Q: What does r²SCAN give for monoclinic Ti-Ga compound Ti5Ga in P2/m, no. 10?
A: The cell volume per atom is 17 Å³ per atom.

Task: estimate the GGA-PBEsol result for monoclinic Pd-Ni compound Pd5Ni in C2/m, no. 12.
Answer: cell volume per atom 14 Å³ per atom